First-principles data

compound  symmetry  system  method  remark  result
Cd3(BO3)2 (cadmium orthoborate)  Pnnm  electrons in the conduction band  r2SCAN with spin–orbit coupling  -  Seebeck coefficient at 300 K (doping 1e+18 per cm³) -368 μV/K; Seebeck coefficient at 300 K (doping 1e+19 per cm³) -181 μV/K; Seebeck coefficient at 300 K (doping 1e+20 per cm³) -53 μV/K
ScAgSn  P-62m  electrons in the conduction band  HSE06 with spin–orbit coupling  -  Seebeck coefficient at 300 K (doping 1e+18 per cm³) -17 μV/K; Seebeck coefficient at 300 K (doping 1e+19 per cm³) -16 μV/K; Seebeck coefficient at 300 K (doping 1e+20 per cm³) -16 μV/K; Seebeck coefficient at 300 K (doping 1e+21 per cm³) -3 μV/K
cubic antiperovskite Ca3BiN  -  electrons in the conduction band  HSE06 with spin–orbit coupling  -  Seebeck coefficient at 300 K (doping 1e+18 per cm³) -396 μV/K; Seebeck coefficient at 300 K (doping 1e+19 per cm³) -208 μV/K; Seebeck coefficient at 300 K (doping 1e+20 per cm³) -72 μV/K
MgCdTeSe  R3m  holes  HSE06 with spin–orbit coupling  -  Seebeck coefficient at 300 K (doping 1e+18 per cm³) 431 μV/K; Seebeck coefficient at 300 K (doping 1e+19 per cm³) 241 μV/K; Seebeck coefficient at 300 K (doping 1e+20 per cm³) 87 μV/K; Seebeck coefficient at 300 K (doping 1e+21 per cm³) 20 μV/K
Zn8TeSe7  F-43m  electrons in the conduction band  r2SCAN with spin–orbit coupling  -  Seebeck coefficient at 300 K (doping 1e+18 per cm³) -233 μV/K; Seebeck coefficient at 300 K (doping 1e+19 per cm³) -82 μV/K; Seebeck coefficient at 300 K (doping 1e+20 per cm³) -23 μV/K
BiRuSe  P21/c  electrons  HSE06 with spin–orbit coupling  -  Seebeck coefficient at 300 K (doping 1e+18 per cm³) -506 μV/K; Seebeck coefficient at 300 K (doping 1e+19 per cm³) -309 μV/K; Seebeck coefficient at 300 K (doping 1e+20 per cm³) -127 μV/K; Seebeck coefficient at 300 K (doping 1e+21 per cm³) -48 μV/K
Ca2ZnN2  I4/mmm  valence-band holes  r2SCAN with spin–orbit coupling  The undoped crystal's own electrons and holes change the coefficient by 10 μV/K or more up to 10¹⁹ per cm³ at 900 K, and the second set's often at heavier doping and lower temperature too. Those values hang on the gap, and on giving electrons and holes the same relaxation time. r2SCAN usually makes a gap too narrow. HSE06 gives these bands a gap of 1.63 eV  Seebeck coefficient at 300 K (doping 1e+18 per cm³) 589 μV/K; Seebeck coefficient at 300 K (doping 1e+19 per cm³) 393 μV/K; Seebeck coefficient at 300 K (doping 1e+20 per cm³) 210 μV/K; Seebeck coefficient at 300 K (doping 1e+21 per cm³) 68 μV/K
SbSiTe3  R-3  valence-band holes  r2SCAN with spin–orbit coupling  The undoped crystal's own electrons and holes change the coefficient by 10 μV/K or more up to 10¹⁸ per cm³ at 600 K and up to 10¹⁹ at 900 K, and the second set's often at heavier doping and lower temperature too. Those values hang on the gap, and on giving electrons and holes the same relaxation time. r2SCAN usually makes a gap too narrow. HSE06 gives these bands a gap of 0.66 eV  Seebeck coefficient at 300 K (doping 1e+18 per cm³) 463 μV/K; Seebeck coefficient at 300 K (doping 1e+19 per cm³) 274 μV/K; Seebeck coefficient at 300 K (doping 1e+20 per cm³) 118 μV/K; Seebeck coefficient at 300 K (doping 1e+21 per cm³) 33 μV/K
CdCON2H4Cl2  P-1  holes  HSE06 with spin–orbit coupling  The holes are so heavy that they may hop rather than move in bands, which the calculation assumes  Seebeck coefficient at 300 K (doping 1e+18 per cm³) 767 μV/K; Seebeck coefficient at 300 K (doping 1e+19 per cm³) 568 μV/K; Seebeck coefficient at 300 K (doping 1e+20 per cm³) 370 μV/K; Seebeck coefficient at 300 K (doping 1e+21 per cm³) 176 μV/K
Cs2GeSe4  C2/m  valence-band holes  r2SCAN with spin–orbit coupling  -  Seebeck coefficient at 300 K (doping 1e+18 per cm³) 559 μV/K; Seebeck coefficient at 300 K (doping 1e+19 per cm³) 362 μV/K; Seebeck coefficient at 300 K (doping 1e+20 per cm³) 175 μV/K; Seebeck coefficient at 300 K (doping 1e+21 per cm³) 27 μV/K
CsAuF6 (cesium hexafluoroaurate)  R-3  electrons in the conduction band  r2SCAN with spin–orbit coupling  The electrons are so heavy that they may hop rather than move in bands, which the calculation assumes  Seebeck coefficient at 300 K (doping 1e+18 per cm³) -811 μV/K; Seebeck coefficient at 300 K (doping 1e+19 per cm³) -612 μV/K; Seebeck coefficient at 300 K (doping 1e+20 per cm³) -414 μV/K; Seebeck coefficient at 300 K (doping 1e+21 per cm³) -217 μV/K
GaGeAsSe  P3m1  electrons in the conduction band  HSE06 with spin–orbit coupling  -  Seebeck coefficient at 300 K (doping 1e+18 per cm³) -471 μV/K; Seebeck coefficient at 300 K (doping 1e+19 per cm³) -278 μV/K; Seebeck coefficient at 300 K (doping 1e+20 per cm³) -124 μV/K; Seebeck coefficient at 300 K (doping 1e+21 per cm³) -45 μV/K